Simulation summary

crystal; space group; case; method; remark; result
O-deficient site (V_O) with 2 F added, close to the a-SiO2/a-InGaZnO4 interface; -; at a depth of 5.6 Å in amorphous SiO2 from interface 1; hybrid DFT (HSE06); one site in one model; integrated spin density in charge state 0 0.00 μ_B
cubic SiC; F-43m; C vacancy at the Si core of the Lomer edge dislocation, Burgers vector 1/2⟨110⟩, line along ⟨110⟩, glide plane (001), core structure: 5/7 ring, one defect per 12.3 Å of line; DFT (r2SCAN); "this method missed its lab check in Si; the crystal between the cell's cores is strongly sheared"; "defect–dislocation binding energy for q = +2, positive for attraction 1.51 eV; defect–dislocation binding energy for q = +1, positive for attraction 1.86 eV; defect–dislocation binding energy for q = 0, positive for attraction 2.31 eV"
isolated neutral Ca–La atom pair; -; lowest-energy electronic state found; scalar-relativistic r2SCAN; -; "excitation energy from the lowest to the next electron configuration found at 2.4 Å 0.02 eV; excitation energy from the lowest to the next electron configuration found at 2.6 Å 0.07 eV; excitation energy from the lowest to the next electron configuration found at 2.8 Å 0.09 eV"
gas-phase dipolar dissociation e⁻ + W(PH3) → PH3⁺ + W⁻ + e⁻; -; -; r2SCAN-D4//ωB97X-D3(BJ); "not checked against measurements; includes a large, rough spin-orbit shift; a ground state's spin is unsure; the neutral has a lower form"; thermodynamic energy threshold E_thr at 0 K 9.55 eV
a free-standing (001) film of 8 cation layers cut from antipolar orthorhombic (Pbca) HfO2; -; indexed on a 10.0 × 5.2 × 5.0 Å cell, bare; one-shot HSE06 on r2SCAN+rVV10 orbitals and geometries; "not checked against measurements; the k-mesh can miss a band edge"; "average ionization potential of the two surfaces 7.84 eV; electron affinity averaged over both surfaces 2.61 eV; calculated electronic band gap (counting any surface states) 5.23 eV"
non-crystalline SiO2; -; one Ar atom; rev-vdW-DF2 on r2SCAN+rVV10 geometries; "not checked against measurements; a learned potential made the glass"; insertion energy at the most favorable site (from the gas phase, negative when bound, median across 5 cells) -0.22 eV
gas-phase reaction AlH2Cp → AlHCp + H; -; -; a collision-limit estimate on r2SCAN-D4//PBE0-D3(BJ) with Lindemann falloff; not checked against measurements; upper-limit log10 k (k in s⁻¹) at 300 °C with 100 Pa of N2 as bath gas -12.1
Si(100)(2×1) saturated with one OH/H pair per dimer (all OH on one side of the row); -; (dimethylamino)trimethylsilane adsorbed, 1.18 nm² surface unit cell; HSE06-D3(BJ)//r2SCAN+rVV10; not checked against measurements; E_ads of the molecule (negative = bound) -0.84 eV